Simulation summary

The (110) surface plane of Cu$_4$MgSc (space group F-43m, cubic) was studied in r2SCAN, where its electron work function equals 4.15 eV.
The (001) surface plane of Ta$_5$S$_2$ (space group I4/mmm, tetragonal) was studied in optB88-vdW, where its electron work function equals 4.23 eV.
The (015) surface plane of Ir$_2$Co (space group Immm, orthorhombic) was studied in r2SCAN, where its electron work function equals 5.12 eV.
The (103) surface plane of W$_2$Si$_3$ (space group I4/mmm, tetragonal) was studied in r2SCAN, where its electron work function equals 4.72 eV.
Within r2SCAN, the (221) surface plane of Au$_4$CuK (space group Cmmm, orthorhombic) is found to have an electron work function of 3.89 eV.
Within r2SCAN, the (311) surface plane of AlTc$_2$Ti (space group Fm-3m, cubic) is found to have an electron work function of 3.73 eV.
Within r2SCAN+rVV10, the (10-12) surface plane of TaIn$_4$Ni$_8$Te$_8$ (space group P6$_3$/mmc, hexagonal) (spin-unpolarized) is found to have an electron work function of 4.64 eV.
Within r2SCAN+rVV10, the (0001) surface plane of Sc$_7$Tl$_2$N$_6$ (space group P6$_3$/mmc, hexagonal) is found to have an electron work function of 4.47 eV.
The (001) surface of HfZr2C3 (space group Immm) was studied in r2SCAN, where its electron work function equals 4.08 eV.
The (0001) surface plane of Rh$_3$Mn$_2$Sb (space group P-3m1, trigonal) was studied in r2SCAN, where its electron work function equals 3.78 eV.
Within r2SCAN+rVV10, the (0001) surface of MgW2N4 (space group R-3m) is found to have an electron work function of 6.95 eV.
The (001) surface plane of Al$_2$Zn$_2$Ru$_3$ (space group I4/mmm, tetragonal) was studied in r2SCAN, where its electron work function equals 3.88 eV.
Within r2SCAN, the (001) surface of Li2Sc3Zr5N9 (space group P2/m) is found to have an electron work function of 1.45 eV.
The (11-20) surface plane of AlZrPt$_2$ (space group P6$_3$/mmc, hexagonal) was studied in r2SCAN, where its electron work function equals 4.45 eV.
Within r2SCAN, the (010) surface plane of Ga$_7$Co$_2$Mg$_3$ (space group C2/c, monoclinic) (spin-unpolarized) is found to have an electron work function of 3.83 eV.
Within r2SCAN, the (201) surface of CaIr2SiAs (space group P4/nmm) is found to have an electron work function of 3.90 eV.
Within PBEsol, the (111) surface plane of Ga$_6$PtK (space group P4/mmm, tetragonal) is found to have an electron work function of 3.20 eV.
Within r2SCAN, the (110) surface plane of MoNb$_3$BS$_4$ (space group I4/mcm, tetragonal) is found to have an electron work function of 5.46 eV.
The (110) surface plane of Cu$_3$AsS$_4$ (space group P-43m, cubic) was studied in r2SCAN+rVV10, where its electron work function equals 5.31 eV.
The (211) surface of RbWO3 (space group Pm-3m) was studied in r2SCAN, where its electron work function equals 2.60 eV.
The (11-1) surface plane of CoMnC (space group P2$_1$/c, monoclinic) was studied in r2SCAN, where its electron work function equals 4.11 eV.
The (100) surface plane of Cr$_3$O$_5$ (space group Cmcm, orthorhombic) was studied in r2SCAN, where its electron work function equals 4.71 eV.
The (100) surface plane of U$_2$KS$_2$F$_4$ (space group I4/mmm, tetragonal) was studied in r2SCAN, where its electron work function equals 3.54 eV.
Within r2SCAN, the FeCoGe2(101) surface (space group P21, monoclinic) is found to have an electron work function of 4.82 eV.
Within r2SCAN, the (100) surface of TiRhSn (space group F-43m) is found to have an electron work function of 4.09 eV.
Within r2SCAN, the (011) surface plane of WSi (space group Pnma, orthorhombic) is found to have an electron work function of 4.69 eV.
When MoN (phase not stated) is measured, the work function is 5.33 eV (capacitor top electrode material). Within r2SCAN, the (10-10) surface plane of NiAs-type MoN (space group P6$_3$/mmc, hexagonal) is found to have an electron work function of 4.29 eV.
Within r2SCAN, the (10-10) surface of Ta2AlC MAX phase (space group P63/mmc) is found to have an electron work function of 4.02 eV.
The (0001) surface plane of Ir$_6$W (space group P6$_3$/m, hexagonal) was studied in r2SCAN, where its electron work function equals 5.51 eV.
Within r2SCAN, the (110) surface plane of IrBaSb$_2$ (space group Cmcm, orthorhombic) is found to have an electron work function of 2.76 eV.
The (111) surface plane of L12 Pt$_3$Y (space group Pm-3m, cubic) was studied in r2SCAN, where its electron work function equals 4.35 eV.
Within r2SCAN+D4, the (0001) surface of La3C12As2 (space group P-3m1) is found to have an electron work function of 3.68 eV.